First-principles data

| Formula | Space group | Case | Functional | Mean outward displacement of first-shell atoms from the defect site [Å] | Maximum change in position of a host atom [Å] |
|---|---|---|---|---|---|
| ordered CdSn₀.₅Si₀.₅O₃ | #146 | neutral antisite cadmium on the tin sublattice, 40-site supercell | DFT-HSE06 | 0.095 | 0.130 |
| scheelite-type yttrium vanadate | #88 | neutral oxygen vacancy, 24-site supercell | DFT-r2SCAN | 0.123 | 0.227 |
| BaMgAg | I4/mmm | neutral Ba vacancy, 30-atom cell | DFT-r2SCAN | 0.027 | 0.279 |
| Sc4As3Se | Cmmm | neutral As vacancy (site 2 of 2), 32-atom cell | DFT-r2SCAN | 0.078 | 0.085 |
| Rh₆MnCr | #187 | neutral rhodium vacancy (site 2 of 2), 24-site supercell | DFT-r2SCAN | -0.033 | 0.056 |
| HfCrCo | Amm2 | neutral Hf vacancy (next to 5 Co, 7 Cr and 4 Hf), 36-atom cell | DFT-r2SCAN | -0.027 | 0.408 |
| NbTi₄ZrN₆ | #10 | neutral nitrogen vacancy (site 2 of 4), 24-site supercell | DFT-r2SCAN | -0.001 | 0.026 |
| ordered GeSb₂S₁.₅Te₂.₅ | #8 | neutral tellurium vacancy (site 4 of 5), 42-site supercell | r2SCAN+rVV10 | -0.345 | 0.494 |
| CdZn5SSe5 | P3m1 | neutral Zn vacancy (site 5 of 5), 36-atom cell | DFT-r2SCAN | -0.076 | 0.153 |
| InMgCa | #139 | neutral indium vacancy, 30-site supercell | DFT-r2SCAN | 0.058 | 0.108 |
| SnPt₅ | #12 | neutral platinum vacancy (site 3 of 3), 36-site supercell | DFT-r2SCAN | -0.071 | 0.156 |
| InSr₂KBr₆ | #146 | neutral antisite potassium on the strontium sublattice (site 2 of 2), 30-site supercell | DFT-PBEsol | 0.203 | 0.627 |